Within r2SCAN+rVV10, Mg2PtGa (P63/mmc, no. 194) is found to have a V/N of 17.6 Å³/atom.
Within the study of a defect in HSE06 (with r2SCAN's lattice and size correction), P in an interstitial position (P_{i}) in Ho3ONSe2 (C2/m, no. 12) (remark: 4f levels left out) is found to have a donor level below the CBM (HSE06) of 1.79 eV, an acceptor transition level of the defect above the valence band maximum (HSE06) of 1.20 eV and a distance of the deepest charge transition level from the closer band edge, calculated with HSE06 of 1.20 eV.
Within HSEsol, In28Ga3AsO48 (P-1, no. 2) is found to have a net magnetization of 0.00 μB/atom.
Within a search for hops corrected in HSE06 (with a learned potential, which alone relaxed some or all structures), LaZnB5O10 (lanthanum zinc pentaborate) (P21/c, no. 14) is found to have a HSE06 diffusion barrier for interstitial hydrogen along the most favourable path of 0.788 eV.
InSiS3 (P-31m, no. 162) was studied in r²SCAN, where its energy separation to the next conduction band at the CBM equals 0.89 eV, its minimum splitting between the top two valence bands near the VBM equals 0.26 eV, its minimum eigenvalue of the hole effective-mass tensor equals 0.96 m_e, its largest principal effective mass of holes equals 2.71 m_e, its energy separation between the VBM and the opposite-spin valence band edge equals 0.00 eV and its separation ΔE between the top valence band and the next lower band at the hole band edge equals 0.44 eV.
Ag2SiTe2Se (Cmc21, no. 36) was studied in r2SCAN+rVV10, where its V/N equals 27.9 Å³/atom.
The (001) facet of Fe4Ni (Fmmm, no. 69) was studied in r²SCAN (remark: on the Fe side of (001), with the saddle 0.33 eV below the gas), where its r2SCAN E_act for surface dissociation of H2 (gas-phase initial state) equals 0 eV.
ordered Cu2Hg0.6Zn0.4SnS4 (C2, no. 5) was studied in r²SCAN, where its net magnetization equals 0.00 μB/atom.
AuGeTe (Pbcn) was studied in r2SCAN+D4, where its bulk modulus B equals 44 GPa.
Within r²SCAN, K in an interstitial position (K_{i}) in ordered Cd0.8Zn0.2O (R3m, no. 160) (remark: may include the filling of a band) is found to have an intercalation voltage for one added K atom of 1.12 V.
The (11-20) surface of MnZrI6 (P-31c) was studied in r2SCAN+rVV10, where its surface formation energy equals 0.24 J/m^2.
Ta4MoAs4 (I4/m) was studied in GGA-PBEsol, where its bulk modulus B equals 137 GPa.